compound  space group  functional  result
Ba2SrMoO6  P21/c  r2SCAN  atomic volume 15.8 Å³/atom
RbWF7  P63mc  PBE  atomic volume 28.0 Å³/atom
Li2AlCrO4  P2/m  r2SCAN+U  E_f -2.72 eV atom⁻¹
CsCrAs  P4/nmm  r2SCAN+rVV10  net spin moment 0.00 μB/atom